Computed values

Calculations on the gas-phase dissociative ionization e⁻ + RuF2Cl2 → RuFCl2 + F⁺ + 2 e⁻ with CCSD(T)//ωB97X-D3(BJ) (remark: not checked against measurements; some of this molecule's thresholds have a large triples correction; a ground state's spin is unsure) yield an E_th (thermochemical, 0 K) of 20.43 eV.

Calculations on the gas-phase dissociative electron attachment e⁻ + ZnMe(SMe) → Zn(SMe) + CH3⁻ with ωB97M-V//ωB97X-D3(BJ) (remark: not checked against measurements) yield an E_th (thermochemical, 0 K) of 3.08 eV.

Calculations on HCHO on the Sc/Si-terminated ScSi(010) surface (c < a < b setting) with r²SCAN+rVV10//rev-vdW-DF2 (remark: the same calculation in rev-vdW-DF2 missed its lab check) yield an adsorption energy E_ads (negative = bound) of -2.30 eV and a formation energy w.r.t. CH4(g) + H2O(g) + H2(g) of 0.31 eV.

Calculations on V_N near the interfaces of Si3N4 on polar-terminated Al0.25Ga0.75N (1.4 Å into the Al0.25Ga0.75N from interface 1, the metal face, (0001), of Al0.25Ga0.75N against Si3N4, total charge +1, reaction: the N vacancy + H2 → 2 H on its cations) with HISS + transition-state theory with a kT/h prefactor (remark: one path at one site in one model; not checked against measurements) yield a decadic logarithm of the ZPVE-corrected rate constant of the reverse reaction in s⁻¹ at 125 °C of -14.5 and a decadic logarithm of the ZPVE-corrected rate constant of the reverse reaction in s⁻¹ at 400 °C of -3.1.

Calculations on the etch step (*Si)SiHCl2 + H2O(g) → *SiH + SiHCl2(OH)(g) (H2O breaking the last Si-Si back bond) on Si(111) with a monolayer of H (one on each outermost Si atom) (1.15 nm² cell) with r²SCAN+rVV10 yield a Si-O distance at the transition state (a bond that the reaction forms) of 1.78 Å, a Si-H distance at the transition state (a bond that the reaction forms) of 2.06 Å, an oxygen–hydrogen separation in the transition state for the bond that breaks of 1.06 Å, a TS bond distance of the Si–Si bond cleaved in the reaction of 2.98 Å and a TS imag. freq. (lower limit) of 384 cm-1.

With r²SCAN+rVV10, we obtain for polar orthorhombic Hf0.5Zr0.5O2 (space group 29) with cation-site Gd at 12.5% and compensating O vacancies on 3.12% of the O sublattice ((001) film at -2% biaxial strain, one quasi-random Hf14Zr14Gd4O62 cell) (remark: not checked against measurements) an a-axis lattice parameter of 5.162 Å, a lattice constant b of 4.985 Å and a unit-cell parameter c of 5.210 Å.

Calculations on the Σ9 (221)[1-10] symmetric tilt grain boundary in rock-salt TiN with r2SCAN yield a r_void,max (void center to nearest nucleus) of 1.98 Å.

Calculations on a Zn atom (bonded to 4 O at 1.92 to 2.05 Å) in amorphous In-Ga-Zn oxide (In:Ga:Zn = 1:2:1) (defect-free, quenched sample 4) with r2SCAN (remark: such values missed their lab check; a learned potential made the glass) yield an electric quadrupole interaction constant C_Q(⁶⁷Zn) of -20.6 MHz and an EFG asymmetry parameter η of 0.83.

Calculations on the ligand transfer F* + AlCl(CH3)2 → Cl* + AlF(CH3)2, which hands Cl to a top Hf atom (originally bonded to 5 F and 3 O) on fluorinated m-HfO2(-111) with 18.3 F/nm² (1.31 nm² cell) with RPBE//r²SCAN+rVV10 (remark: not checked against measurements; the starting site has a lower form; the surface is metastable, as it has a lower form) yield an initial-state adsorption energy E_ads (negative values indicate binding) of 0.01 eV and a reaction energy with products still adsorbed, relative to the separated reactants of 0.59 eV.

Calculations on Fe on Ga's site in ZnInGaO4 [R3m] (ordered model, charge +1, 4 unpaired electrons, no free-carrier scattering, 1e20 defects/cm³, averaged over directions) with r²SCAN + T-matrix and Boltzmann transport (remark: this method missed its lab check on dopants that give free carriers; the defect's scattering is probably a little low; leaves out scattering by the defect's spin or reorientation; the change in the bonds probably reaches beyond the atoms calculated; the real, disordered material conducts heat much less well) yield a lattice contribution to the thermal conductivity at 200 K of 41.2 W/(m·K), a lattice contribution to the thermal conductivity at 400 K of 16.8 W/(m·K) and a lattice contribution to the thermal conductivity at 600 K of 10.6 W/(m·K).

With binary-encounter-Bethe (BEB) theory on Hartree-Fock orbitals with an ωB97M-V threshold, we obtain for gaseous GaCl2(StBu) (name: (tert-butanethiolato)dichlorogallium) (remark: not checked against measurements) a Maxwellian electron-impact ionization rate coefficient at T_e = 2 eV of 4.1e-16 m³/s, a Maxwellian electron-impact ionization rate coefficient at T_e = 3 eV of 3.7e-15 m³/s, a Maxwellian electron-impact ionization rate coefficient at T_e = 5 eV of 2.7e-14 m³/s and a Maxwellian electron-impact ionization rate coefficient at T_e = 10 eV of 1.5e-13 m³/s.

In the lab, Ge (Fd-3m) shows a defect level above the valence band of 0.042 eV (single crystal, for Cr, substitutional, acceptor 0/-, apparent activation energy, DLTS). Calculations on substitutional Cr (Cr_Ge) in α-Ge (in its lowest form at each charge) with DD-r²SCAN yield a (−/0) CTL above the VBM of 0.42 eV, a pressure dependence of the (0/-1) level above E_V, d(E_T − E_V)/dP of 5 meV/GPa and a ∂(E_CBM − ε(0/-1))/∂P of 43 meV/GPa.